DFT results

Aurivillius-phase SrBi2Ta2O9 (space group Cmc21), Ir on Bi's site by r²SCAN with HSE06 band edges (remark: the carriers may be the host's own; a charge may not be stable; a further charge may be stable) => maximum stable charge state 6 e
ordered Hf₀.₅Zr₀.₅O₂ (space group P1̄), calcium incorporated on the zirconium sublattice (Ca(Zr)), an ordered alloy by r²SCAN with HSE06 band edges (remark: a further charge may be stable) => maximum stable charge state 0.00 e, lowest stable defect charge state -2 e
alpha-molybdenum(IV) telluride, hydrogen in an interstitial position (Hᵢ) by r²SCAN+rVV10 with HSE06 band edges => maximum stable charge state 1 e, lowest stable defect charge state 0.00 e
rutile GeO2 (space group P42/mnm), interstitial Mn by r²SCAN with HSE06 band edges (remark: a lower state may be missing; a further charge may be stable) => maximum stable charge state 4 e, lowest stable defect charge state 0.00 e
Dy2O3 (space group Ia-3), ruthenium-for-dysprosium substitution, Wyckoff 8a site, 6-fold coordinated by O, mean neighbour distance 2.28 Å by DD-RSH-CAM (remark: the carriers may be the host's own; a charge may not be stable) => maximum stable charge state 4 e
orthorhombic ordered Mg₀.₅Zn₀.₅O (space group Pmc2₁), gallium incorporated on the magnesium sublattice (Ga(Mg)), an ordered alloy by r²SCAN with HSE06 band edges (remark: this method missed its lab check) => maximum stable charge state 1 e, lowest stable defect charge state 0.00 e
cubic ordered In₀.₂₅Al₀.₇₅P (space group P4̄3m), silver in an interstitial position (Agᵢ), an ordered alloy by hybrid DFT (HSE06) (remark: a lower state may be missing; this method missed its lab check) => maximum stable charge state 1 e
tetragonal barium metatitanate (space group P4mm), lithium in an interstitial position (Liᵢ) by hybrid DFT (HSE06) (remark: the perfect host is probably unstable at 0 K; a lower state may be missing; this method missed its lab check) => maximum stable charge state 1 e, lowest stable defect charge state 0.00 e